Computed values

Within DFT (PBEsol), the band of the rock of CH3 bonded to Mo (the higher in wavenumber of 2 such; one mode per cell) at the reacting site after the step O-MoCl4* + AlMe3 → O-MoMeCl3* + AlMe2Cl (earlier: MoCl5 binds at O-H and loses Cl as HCl) on low-cristobalite SiO2(101) (single-silanol coverage: 4.9 nm⁻²) (1.6 nm² cell) (remark: such values missed their lab check in r2SCAN+rVV10; the product may have lower forms) is found to have a harmonic frequency ω of 732 cm⁻¹.
Within r2SCAN meta-GGA, Se incorporated on the As sublattice complexed with a H interstitial in zinc-blende GaAs (F-43m) (net spin 0 μB at charge +2 and 1 μB at charge +1, in a metastable form at charge +1) (remark: one charge is never the lowest (negative U); the pair isn't bound at some charges; from an extrapolated curve; such values missed their lab check) is found to have a lattice relaxation energy in charge state +1, starting from the relaxed structure of charge state +2 of 0.26 eV and a Huang-Rhys parameter for charge state +1, from the relaxed geometry of charge state +2 of 16.
Within rev-vdW-DF2, CoCp2 adsorbed on bare NiSi(010), in the setting Pnma, whose b is the shortest axis (coverage 0.89 per nm², intact) (remark: not checked against measurements; may include a relaxation of the slab itself; partly dissociated, with a bond stretched by over 18%; the thin slab distorts; the surface is metastable, as it has a lower form; a bond of the surface opens) is found to have an electronic adsorption energy ΔE_ads, exothermic negative of -2.24 eV.
Within HSE06 on r²SCAN geometries, an In atom (bonded to 6 O; 2.56 Å from the defect) at interstitial H (charge -1; as a hydroxyl; nearest metals Zn at 2.3 Å, Zn at 2.5 Å, In at 2.6 Å, In at 2.6 Å and In at 2.8 Å) in amorphous In-Zn oxide (In:Zn = 1:2) (remark: such values missed their lab check, which had only other elements; a learned potential made the glass; it may ionize in a larger cell; metals trap two of the electrons, and in HSE06 such forms are almost never as stable as charge +1; includes a lasting rearrangement of the glass) is found to have a ¹¹⁵In quadrupolar coupling constant C_Q of 71 MHz.
AlH(CH3)F adsorbed on Al/Ru-terminated RuAl(110) was studied in rev-vdW-DF2 (remark: this method missed its lab check on binding energies; some starts fell apart, so it may be short-lived), where its harmonic-oscillator adsorption free energy at 10 Pa, 200 °C equals -1.46 eV, its harmonic-oscillator adsorption free energy at 10 Pa, 300 °C equals -1.20 eV and its harmonic-oscillator adsorption free energy at 10 Pa, 400 °C equals -0.94 eV.
Zn hopping between interstitial positions in NbB2 (P6/mmm) was studied in r2SCAN meta-GGA, where its Bader charge on Zn at the saddle point equals 0.03 e, its m_Zn at the TS equals 0 μB, its defect relaxation volume in the saddle-point configuration equals 20.4 Å^3, its shortest Zn-B interatomic distance at the saddle point equals 1.92 Å and its shortest Zn-Nb interatomic distance at the saddle point equals 2.20 Å.
One N2 molecule in GeO2 in non-crystalline form (at one cell's bottleneck, in a ring of 11 Ge and 11 O atoms, centred 1.72 Å from the nearest atom of the undisturbed glass, closest contact N to O 2.57 Å) was studied in PBE0-D3(BJ) on r²SCAN+rVV10 geometries (remark: not checked against measurements; a learned potential made the glass; the top is approximate, as no saddle converged), where its bottleneck energy of the easiest permeation path through the glass, relative to the permeant in vacuum equals 1.38 eV and its activation energy for diffusion, from the most stable site to the top of the easiest path through the glass equals 1.56 eV.
Within r2SCAN meta-GGA, Hg incorporated on the Al sublattice in alpha-Al2O3 (net spin 1 μB at charge +2 and 2 μB at charge +1) (remark: one charge would lose its carrier to a band; such values missed their lab check) is found to have an effective harmonic phonon energy of the q = +2 potential energy curve in the +2/+1 configuration coordinate diagram of 35 meV, a lattice relaxation energy in charge state +1, starting from the relaxed structure of charge state +2 of 0.81 eV, a Huang-Rhys parameter for charge state +1, from the relaxed geometry of charge state +2 of 14, an effective harmonic phonon energy of the q = +1 potential energy curve in the +2/+1 configuration coordinate diagram of 41 meV and a free-to-bound emission linewidth at 0 K (electron capture in charge state +2) of 0.60 eV.
Si incorporated on the B sublattice complexed with Si incorporated on the B sublattice in cubic BAs (in its lowest form at each charge) was studied in HSE06 hybrid DFT (remark: the pair may not be bound; not checked against measurements), where its (+2/+1) charge transition level above the VBM at -1.5% hydrostatic volume change equals 1.411 eV, its (+2/+1) charge transition level above the VBM at +1.5% hydrostatic volume change equals 1.449 eV, its defect level (+2/+1) above Ev with -2% biaxial strain in the (001) plane, in the energetically preferred orientation equals 1.192 eV, its defect level (+2/+1) above Ev with +2% biaxial strain in the (001) plane, in the energetically preferred orientation equals 1.165 eV, its thermodynamic transition level (+2/+1) relative to the valence band maximum, uniaxial stress along [110] giving -1% strain, energetically preferred orientation equals 1.308 eV and its thermodynamic transition level (+2/+1) relative to the valence band maximum, uniaxial stress along [110] giving +1% strain, energetically preferred orientation equals 1.369 eV.
Within TASK on r²SCAN geometries, CdTe:Li (F-43m, N_Li = 9.0×10²⁰ cm⁻³, 6.25% of Cd sites) (periodic array of neutral dopants, at the undoped r2SCAN+rVV10 lattice, no spin-orbit coupling) (remark: not checked against measurements) is found to have a valence band maximum relative to the Fermi level of 0.186 eV and a depth of EF below the CB edge of 2.319 eV.
Within PBEsol on r²SCAN geometries, K migration by the vacancy mechanism in Ti2N (P42/mnm) (on Ti's site, paired with a vacancy of Ti, rich limits set by the pure elements or spontaneous vacancies, ignoring other compounds) (remark: the same calculation in r2SCAN missed its lab check; diffusion in real samples may be far faster) is found to have an activation energy of diffusion with equilibrium vacancies, Ti-rich of 5.64 eV and an activation energy of diffusion with equilibrium vacancies, N-rich of 3.43 eV.
Within HSE06 on r²SCAN geometries, an O atom (bonded to 2 In and 1 Ga; 3.13 Å from the defect) at interstitial H (charge -1; as a hydroxyl; nearest metals In at 2.6 Å, In at 2.6 Å, In at 2.6 Å, Ga at 2.8 Å and In at 2.9 Å) in amorphous In-Ga oxide (In:Ga = 2:1) (remark: such values missed their lab check; a learned potential made the glass; it may ionize in a larger cell; metals trap two of the electrons, and in HSE06 such forms are almost never as stable as charge +1) is found to have an oxygen-17 quadrupolar coupling C_Q of 5.02 MHz.
Within r2SCAN meta-GGA, a suspended (101)-oriented film, 1.12 nm in thickness, of CuAl2 (I4/mcm) (18 atomic layers, both faces Al-terminated and cut 0.34 Å above the next Cu layer, with 4.3 N atoms/nm² adsorbed in an ordered layer on the top face, 300 K, current along [1-1-1], by projection on atomic spheres) (remark: partly reconstructed from the ideal cut) is found to have a fraction of the ballistic conductance carried by the adsorbed N atoms of 7.0 %, a layer-resolved ballistic conductance fraction (layer 1 from the top, Al plane) of 3.7 %, a layer-resolved ballistic conductance fraction (layer 2 from the top, Cu plane) of 7.7 %, a layer-resolved ballistic conductance fraction (layer 3 from the top, Al plane) of 2.7 %, a layer-resolved ballistic conductance fraction (layer 4 from the top, Al plane) of 2.3 % and a layer-resolved ballistic conductance fraction (layer 5 from the top, Cu plane) of 8.4 %.
the reaction RuO(chd)* → RuO* + chd* on Ru(0001) (chd: 1,3-cyclohexadiene) was studied in harmonic transition-state theory on rev-vdW-DF2 (remark: this method missed its lab check on barriers; an adsorbate's ring lies on the surface, and has nearly left its metal; the barrier may be too low, as DFT didn't follow the whole path), where its log10 kf(200 °C) in s⁻¹ equals 3.5, its log10 kf(300 °C) in s⁻¹ equals 5.2 and its log10 kf(400 °C) in s⁻¹ equals 6.4.
Y incorporated on the Hf sublattice in hafnon (HfSiO4) (charge 0, spin 1/2, about C1 symmetry, nucleus: O with 1 Si at 1.66 Å and 2 Hf at 2.11 to 2.82 Å, with the most spin) was studied in HSE06 hybrid DFT (remark: the defect's images may have set the spin's place), where its ¹⁷O A-tensor eigenvalue of smallest magnitude equals 35.6 MHz, its intermediate-magnitude principal value of the ¹⁷O hyperfine tensor equals 36.6 MHz, its ¹⁷O principal hyperfine coupling constant (largest in magnitude) equals -236 MHz and its core spin-polarisation contribution to A_iso(¹⁷O) equals 76.6 MHz.
Within rev-vdW-DF2, Zn in place of one Si atom 0.4 Å below the Si-terminated ZrSi2(021) surface (axes c < a < b) is found to have a height h of Zn above the top atoms of the bare surface of -0.58 Å, an off-center displacement of Zn of 0.25 Å, a r(Zn–nearest Si) of 2.51 Å, a r(Zn–nearest Zr) of 2.82 Å, an atoms-in-molecules (AIM) charge of zinc of -0.20 e and a maximum displacement of the host atoms of 0.10 Å.